{"formula": "sodium copper fluoride NaCu₂F₆", "sg": "C2/m, monoclinic", "xc": "r2SCAN meta-GGA", "remark": "the magnetic order is undecided", "largest atomic moment [μB]": 1.02, "magnetisation [T]": 0.32, "lead of parallel spins over the best other order [meV per magnetic atom]": 0.0}
{"formula": "titanium tungsten oxide Ti₂WO₆", "sg": "P2/m, monoclinic", "xc": "r2SCAN+U", "largest atomic moment [μB]": 0.84, "magnetisation [T]": 0.00, "lead of parallel spins over the best other order [meV per magnetic atom]": -120}
{"formula": "cobalt palladium nitride Co₁₂Pd₄N₃", "sg": "I4/mmm, tetragonal", "xc": "r2SCAN meta-GGA", "largest atomic moment [μB]": 1.98, "magnetisation [T]": 1.27, "size of the spin polarisation at Fermi level [%]": 90, "lead of parallel spins over the best other order [meV per magnetic atom]": 62}
{"formula": "ScTi₁₄FeC₁₅H", "sg": "I-4m2, tetragonal", "xc": "GGA-PBEsol", "largest atomic moment [μB]": 1.20, "magnetisation [T]": 0.05, "size of the spin polarisation at Fermi level [%]": 23, "lead of parallel spins over the best other order [meV per magnetic atom]": 7}